perovskite-type SrTiO3/CaTiO3 superlattice with (110) interfaces, 1 and 3 cation planes in turn, stress-free, space group Pcc2 by r²SCAN+rVV10 (remark: not checked against measurements) -> largest displacement of O from its ideal site 0.43 Å